First-principles data

- α-cristobalite SiO2(101) with 4.9 single silanols per nm², band of the Si-O stretch of OH bonded to Si (mixed with the motion of the slab's own bonds; the lower in wavenumber of 2 such; one mode per cell) at the reacting site after the step O-SiMe3* + AlMe2(OiPr) → O-AlMe(OiPr)* + SiMe4 (earlier: SiMe3(NMe2) binds at O-H and loses NMe2 as HNMe2), 1.6 nm² cell: rev-vdW-DF2 (remark: not checked against measurements; the product may have lower forms) IR intensity per cell with the field normal to the surface 50 km/mol